Calculated properties

Co15Sn(CO3)16 (No. 148), element: Co / PBEsol+U+V / average Hubbard interaction ⟨U⟩ by the linear-response (LR) method 7.84 eV / average metal–ligand intersite Hubbard V from linear response 0.95 eV / d-orbital contribution to the valence band maximum from PBEsol+U+V 2 %